DFT results

1. quartz-type germanium oxide, defect pair of a P substitutional on Ge and a N substitutional on O, charge 0, C1 symmetry, atom: the defect's N, with 1 P and 1 Ge as neighbours: r²SCAN maximum eigenvalue of the atom's 3×3 on-site Hessian block (all other atoms frozen) 66.1 eV/Å², on-site force constant along the intermediate principal axis (all other atoms fixed) 15.3 eV/Å², on-site IFC (softest axis, other atoms fixed) 4.76 eV/Å²
2. α-aluminium oxide (R-3c), defect pair of a C substitutional on O and a C substitutional on Al, charge 0, C1 symmetry, atom: the other of the defect's two C, with 1 C and 2 O as neighbours: r²SCAN maximum eigenvalue of the atom's 3×3 on-site Hessian block (all other atoms frozen) 70.6 eV/Å², on-site force constant along the intermediate principal axis (all other atoms fixed) 38.6 eV/Å², on-site IFC (softest axis, other atoms fixed) 20.2 eV/Å²
3. ferroelectric orthorhombic hafnium dioxide, defect pair of a Si substitutional on Hf and a C substitutional on O, charge +1, at a 4-fold site of O, C1 symmetry, atom: the defect's C, with 1 O, 1 Si and 2 Hf as neighbours: r²SCAN maximum eigenvalue of the atom's 3×3 on-site Hessian block (all other atoms frozen) 32.0 eV/Å², on-site force constant along the intermediate principal axis (all other atoms fixed) 18.4 eV/Å², on-site IFC (softest axis, other atoms fixed) 6.41 eV/Å²
4. boron nitride (F-43m), C substitutional on B, charge -1, Cs symmetry, atom: the defect's C, with 3 N and 1 B as neighbours: r²SCAN maximum eigenvalue of the atom's 3×3 on-site Hessian block (all other atoms frozen) 45.5 eV/Å², on-site force constant along the intermediate principal axis (all other atoms fixed) 44.6 eV/Å², on-site IFC (softest axis, other atoms fixed) 30.3 eV/Å²
5. diamond-cubic germanium (Fd-3m), defect pair of an O interstitial and a F interstitial, at the measured lattice, charge +1, Cs symmetry, atom: the defect's F, with 2 Ge as neighbours: r²SCAN maximum eigenvalue of the atom's 3×3 on-site Hessian block (all other atoms frozen) 15.7 eV/Å², on-site force constant along the intermediate principal axis (all other atoms fixed) 5.48 eV/Å², on-site IFC (softest axis, other atoms fixed) 1.18 eV/Å²
6. zinc-blende gallium(III) arsenide, defect pair of an As vacancy defect and a B substitutional on Ga, charge +3, C3v symmetry, atom: the defect's B, with 3 As as neighbours: r²SCAN maximum eigenvalue of the atom's 3×3 on-site Hessian block (all other atoms frozen) 14.2 eV/Å², on-site force constant along the intermediate principal axis (all other atoms fixed) 14.2 eV/Å², on-site IFC (softest axis, other atoms fixed) 5.47 eV/Å²
7. wurtzite aluminium nitride, C substitutional on N, charge +4, Cs symmetry, atom: the defect's C, with 1 N and 2 Al as neighbours: r²SCAN maximum eigenvalue of the atom's 3×3 on-site Hessian block (all other atoms frozen) 51.1 eV/Å², on-site force constant along the intermediate principal axis (all other atoms fixed) 9.48 eV/Å², on-site IFC (softest axis, other atoms fixed) 4.15 eV/Å²
8. ordered Hf0.5Zr0.5O2 (Pc), defect pair of a N substitutional on O and a N substitutional on O, polar orthorhombic phase, Hf and Zr in alternate (001) planes, charge +3, at a 3-fold site of O and a 4-fold site of O, C1 symmetry, atom: the other of the defect's two N, with 1 N, 1 Hf and 1 Zr as neighbours: r²SCAN maximum eigenvalue of the atom's 3×3 on-site Hessian block (all other atoms frozen) 93.4 eV/Å², on-site force constant along the intermediate principal axis (all other atoms fixed) 16.5 eV/Å², on-site IFC (softest axis, other atoms fixed) 5.19 eV/Å²
9. baddeleyite (zirconium oxide), O self-interstitial, charge -2, C1 symmetry, atom: the defect's O, with 3 Zr and 4 O as neighbours: r²SCAN maximum eigenvalue of the atom's 3×3 on-site Hessian block (all other atoms frozen) 19.1 eV/Å², on-site force constant along the intermediate principal axis (all other atoms fixed) 16.5 eV/Å², on-site IFC (softest axis, other atoms fixed) 6.37 eV/Å²
10. 3C-gallium(III) phosphide, defect pair of a H interstitial and an O substitutional on P, charge 0, C3v symmetry, atom: the defect's O, with 1 H and 3 Ga as neighbours: r²SCAN (remark: the cell may be too small) maximum eigenvalue of the atom's 3×3 on-site Hessian block (all other atoms frozen) 10.7 eV/Å², on-site force constant along the intermediate principal axis (all other atoms fixed) 10.6 eV/Å², on-site IFC (softest axis, other atoms fixed) 5.05 eV/Å²
11. hexagonal gallium(III) nitride, defect pair of a Be interstitial and a B substitutional on Ga, charge 0, C1 but nearly Cs symmetry, atom: the defect's Be, with 2 N, 1 B and 1 Ga as neighbours: r²SCAN maximum eigenvalue of the atom's 3×3 on-site Hessian block (all other atoms frozen) 23.1 eV/Å², on-site force constant along the intermediate principal axis (all other atoms fixed) 14.9 eV/Å², on-site IFC (softest axis, other atoms fixed) 4.89 eV/Å²
12. hexagonal lanthanum(III) oxide (P-3m1), H interstitial, charge -1, D3d symmetry, atom: the defect's H, with 6 O and 6 La as neighbours: r²SCAN maximum eigenvalue of the atom's 3×3 on-site Hessian block (all other atoms frozen) 3.48 eV/Å², on-site force constant along the intermediate principal axis (all other atoms fixed) 3.43 eV/Å², on-site IFC (softest axis, other atoms fixed) 1.75 eV/Å², ΔZPE (H − D, harmonic approximation) 47 meV
13. 4H-carborundum, defect pair of a C self-interstitial and an As substitutional on Si, 4H polytype, charge 0, Cs symmetry, atom: the defect's C, with 1 C, 1 As and 3 Si as neighbours: r²SCAN maximum eigenvalue of the atom's 3×3 on-site Hessian block (all other atoms frozen) 60.2 eV/Å², on-site force constant along the intermediate principal axis (all other atoms fixed) 27.7 eV/Å², on-site IFC (softest axis, other atoms fixed) 5.38 eV/Å²
14. diamond cubic elemental silicon (Fd-3m), defect pair of a Cr interstitial and B at a substitutional site, charge 0, C3v symmetry, atom: the defect's B, with 4 Si and 1 Cr as neighbours: r²SCAN (remark: further local modes may be missing) maximum eigenvalue of the atom's 3×3 on-site Hessian block (all other atoms frozen) 16.8 eV/Å², on-site force constant along the intermediate principal axis (all other atoms fixed) 8.46 eV/Å², on-site IFC (softest axis, other atoms fixed) 8.26 eV/Å²
15. hafnon (hafnium orthosilicate), defect pair of a P substitutional on Si and a F substitutional on O, charge -4, C1 symmetry, atom: the defect's P, with 1 O, 1 Si and 1 Hf as neighbours: r²SCAN maximum eigenvalue of the atom's 3×3 on-site Hessian block (all other atoms frozen) 35.9 eV/Å², on-site force constant along the intermediate principal axis (all other atoms fixed) 26.0 eV/Å², on-site IFC (softest axis, other atoms fixed) 14.5 eV/Å²
16. cubic yttrium(III) oxide, defect pair of a Si substitutional on Y and a F substitutional on O, charge -1, C1 symmetry, atom: the defect's Si, with 2 O as neighbours: r²SCAN maximum eigenvalue of the atom's 3×3 on-site Hessian block (all other atoms frozen) 24.6 eV/Å², on-site force constant along the intermediate principal axis (all other atoms fixed) 19.1 eV/Å², on-site IFC (softest axis, other atoms fixed) 4.32 eV/Å²